clean ZrN(100) surface, ordered monolayer of the thiol C8H18S (R-SH → RS* + ½ H2, R = octyl), 3.18 molecules/nm², 1 per cell | r2SCAN+rVV10 on rev-vdW-DF2 geometries (remark: this kind of calculation missed its lab check; such changes were mostly too negative) | overlayer-induced change in work function ΔW 1.01 eV